Computed values

At the r2SCAN+rVV10 level, butanal adsorbed on β-Si3N4(0001) with 6.0 NH2 and 6.0 NH per nm² (undissociated, 0.67 molecules/nm²) (remark: at best metastable, as a reacted form is lower in r2SCAN+rVV10) shows a nearest nonbonded approach of adsorbate O to surface H of 2.34 Å.